DFT results

r²SCAN gives Ba3 O9 Rh2 Ru1 in R3m a net moment of 0.13 μB/atom.

r²SCAN predicts that La3 Nb1 O7 in C2221 has a calculated least direct gap of 3.65 eV.

r²SCAN + SOC gives electrons in cubic Rb2TiF6 in Fm-3m (remark: The electrons are so heavy that they may hop rather than move in bands, which the calculation assumes) a Seebeck coefficient at 600 K (doping 1e+18 per cm³) of -893 μV/K, a Seebeck coefficient at 600 K (doping 1e+19 per cm³) of -695 μV/K, a Seebeck coefficient at 600 K (doping 1e+20 per cm³) of -496 μV/K and a Seebeck coefficient at 600 K (doping 1e+21 per cm³) of -296 μV/K.

r²SCAN+U gives Mn1 O5 Se1 in C2/c a highest phonon frequency of 912 cm-1, a mean phonon frequency of 423 cm-1, a Debye temperature of the mean phonon frequency of 811 K, a widest phonon gap of 0 cm-1, a zero point energy of 78.7 meV/atom and an isochoric specific heat at 298 K of 0.575 J/(g K).

r²SCAN+rVV10 gives Ba1 S4 Y2 in Pnma (600 K) a frequency below which heat is carried in 100 nm grains (50%) of 56 cm-1 and a frequency below which heat is carried in 100 nm grains (90%) of 132 cm-1.

r²SCAN gives N6 Sc5 Y1 in C2/m (600 K) a frequency below which heat is carried in 100 nm grains (50%) of 132 cm-1 and a frequency below which heat is carried in 100 nm grains (90%) of 354 cm-1.

r²SCAN + SOC gives electron carriers in As7 Ga8 N1 in F-43m (remark: The undoped crystal's own electrons and holes change the coefficient by 10 μV/K or more up to 10²⁰ per cm³ at 300 K, up to 10²⁰ at 600 K and up to 10²⁰ at 900 K, and the second set's often at heavier doping and lower temperature too. Those values, of which some even have their sign reversed, hang on the overlap, and on giving electrons and holes the same relaxation time. r2SCAN can close a real gap. HSE06 gives these bands no gap) a highest power factor over relaxation time (300 K) of 4.3 ×10¹⁰ W/(m K² s), a highest power factor over relaxation time (600 K) of 5.5 ×10¹⁰ W/(m K² s) and a highest power factor over relaxation time (900 K) of 8.4 ×10¹⁰ W/(m K² s).

r²SCAN predicts that Ge2 Hf1 O8 Zr1 in I-4m2 has a largest Pockels coefficient of 0.24 pm/V, a largest n3r of 2.02 pm/V and a largest n3r over the permittivity along the field of 0.14 pm/V.

r²SCAN predicts that Al1 Bi1 Ga2 O6 in C2/c (remark: has imaginary modes) has a static permittivity of 23.4.

r²SCAN predicts that O2 S1 Sc1 Y1 in P4mm has a strongest infrared line of 382 cm-1, a strongest infrared line's intensity of 2201 km/mol, a total infrared intensity of 4398 km/mol and a highest polar longitudinal frequency of 652 cm-1.

r²SCAN + SOC predicts that electrons in ScOCl in Pmmn has a Seebeck coefficient at 900 K (doping 1e+18 per cm³) of -813 μV/K, a Seebeck coefficient at 900 K (doping 1e+19 per cm³) of -615 μV/K, a Seebeck coefficient at 900 K (doping 1e+20 per cm³) of -417 μV/K and a Seebeck coefficient at 900 K (doping 1e+21 per cm³) of -227 μV/K.

r²SCAN gives KPt2S3 in R-3m a mean on site force constant (K) of 22 N/m, a mean on site force constant (Pt) of 266 N/m and a mean on site force constant (S) of 176 N/m.